Simulation summary

| formula | space group | method | result |
|---|---|---|---|
| La2YRh2 | P4/mbm | DFT-r2SCAN | average atomic basin volume of lanthanum from Bader analysis 23.2 Å³; average atomic basin volume of yttrium from Bader analysis 22.2 Å³; average atomic basin volume of rhodium from Bader analysis 28.6 Å³ |
| Y2PdGe2 | C2/m | DFT-HSE06 | calculated band gap 0.00 eV |
| CmVS3 | Pnma | DFT-r2SCAN | Cm 6d orbital occupancy per atom 1.9; Cm 5f orbital occupancy per atom 7.1; ε_5f − E_VBM (Cm, occupied states) -3.28 eV; number of electrons in occupied 3d states per V atom 3.7; V 3d-band center vs. VBM (occupied states) -2.13 eV; number of electrons in occupied 3p states per S atom 4.6 |
| C12H10Br4Hg2N4 | P-1 | r²SCAN+rVV10 | E(VB) − E(VB−1) 0.02 eV |